DFT results

As₂Zn (P4₃2₁2) by hybrid DFT (HSE06) → calculated band gap 1.73 eV [observed: As2Zn (P21/c): band gap = 0.9 eV (298 K)]
FeO₁₆Zr₇ (P1) by DFT (r2SCAN) → calculated band gap 1.07 eV
GeKSb (P6₃mc) by DFT (r2SCAN) → calculated band gap 0.52 eV
SSiTe (P2₁/c) by hybrid DFT (HSE06) → calculated band gap 2.93 eV
BiInO₆Te (P321) by hybrid DFT (HSE06) → calculated band gap 3.34 eV
Ca₃O₅Si (P6₃mc) by hybrid DFT (HSE06) → calculated band gap 4.37 eV
O₃ScY (Pnma) by r²SCAN+U+rVV10 → calculated band gap 5.06 eV [observed: O3ScY (amorphous): band gap = 6.0 eV (film)]
N₆₄ReTa₆₃ (I4/mmm) by DFT (r2SCAN) → calculated band gap 0.00 eV